{"compound": "Ir₂CeGe₂", "space_group": "P4/nmm, #129", "system": "(112) surface plane, outermost layer IrGe, subsurface Ce₂Ir₂Ge₂", "method": "DFT (r2SCAN)", "specific surface energy [J/m²]": 1.36}
{"compound": "DyFeO₃ (dysprosium ferrite)", "space_group": "Pnma, #62", "system": "(001) surface plane, outermost layer O, subsurface 2 O and Dy", "method": "r2SCAN+U", "change in distance of the outermost O atoms from the slab midplane on relaxation [Å]": -1.35}